Simulation summary

| Compound | System | Functional | Mean bond distance of the stretching bonds [angstrom] |
|---|---|---|---|
| hydroxylated α-cristobalite SiO₂(101) (single silanols, 4.9 OH/nm²) | band of the Si-O stretch of O bonded to Ge and Si (mixed with the bend of OH bonded to Ge; Ge-O stretch of O bonded to Ge and Si; 2 modes per cell) at the reacting site before the step Ge-O-H* + Hf(NMe2)4 → Ge-O-Hf(NMe2)3* + HNMe2 (earlier: GeCl4 binds at O-H and loses Cl as HCl, then H2O replaces the grafted group's Cl with OH, releasing HCl (three times)), slab model with a cell area of 1.6 nm² | rev-vdW-DF2 | 1.614 |